DFT results

PBEsol run on fcc copper, (110) facet, 6.2 Å film finished: density of states within about 0.2 eV of the Fermi level = 0.271 states/eV per atom
PET-MAD-S 1.6 (machine-learned potential) run on N2 Ti1 Zr1 (R-3m), neutral Ti vacancy, 28-atom cell, from the pure elements finished: formation energy = 3.06 eV
LDA run on Bi1 In1 Ni3 (P-6m2), neutral In vacancy, 30-atom cell, from the pure elements (remark: doubtful: it includes the strain energy of another functional's geometry) finished: formation energy = 3.17 eV
WC run on hexagonal close-packed aluminum, (10-10) facet, 4.9 Å film finished: density of states within about 0.2 eV of the Fermi level = 0.487 states/eV per atom
PBE run on antifluorite Rb2S (Fm-3m), (111) surface, 4.5 Å film finished: computed band gap = 1.61 eV
PBEsol run on perovskite gadolinium scandate, (001) facet, 10.9 Å film finished: electron affinity = 2.73 eV
revPBE run on theta-tantalum nitride, (11-20) facet, 10.2 Å film finished: work function = 4.32 eV; vs measured: TaN (phase not stated): work function 4.3 eV (film, approximate, gate metal)
PBEsol run on Zn2SSe (P3m1) finished: lattice constant a = 3.878 Å, lattice constant c = 6.375 Å
rev-vdW-DF2 run on MgZn2Te3 (Cm), neutral Mg vacancy (site 1 of 2), 36-atom cell, from the pure elements (remark: doubtful: it includes the strain energy of another functional's geometry) finished: formation energy = 2.98 eV
WC run on Ag1 Au1 (R-3m), (11-20) facet, 7.3 Å film (remark: doubtful: it includes the strain energy of another functional's geometry) finished: surface energy = 1.19 J/m2
WC run on Cu3 In1 O2 (R-3m) finished: volume = 15.5 Å³/atom
PBEsol run on HfTiAg (I4mm), (100) surface, 7.7 Å film finished: mean distance to the nearest neighbour = 2.793 Å, distance between the film's outermost nuclei = 6.131 Å, shortest distance between two atoms = 2.752 Å
r²SCAN run on Al2 Ba1 P2 (P6_3/mmc) finished: density of states within about 0.4 eV of the Fermi level = 0.070 states/eV per atom
vdW-DF-cx run on Nb1 S1 Se1 (R3m), sheet, 3 layers (remark: doubtful) finished: work function = 5.96 eV
PBE0@PBE run on alpha-lead fluoride (Pnma), (010) facet, 3.9 Å film finished: computed smallest direct gap = 6.652 eV; vs measured: bulk PbF2 (CaF2 type, Fm-3m): band gap 5.0 eV (approximate)
r²SCAN run on Cd2Zn2SiGeS8 (C2/m) finished: mean electron effective mass = 0.32 m_e